Computed values

InAlSc8La2N12 [C2/m] | DFT-LDA (remark: doubtful: it includes the strain energy of another functional's geometry) | ΔE_mix vs. C2/m LaSc4InN6 and C2/m LaSc4AlN6 2.307 meV/atom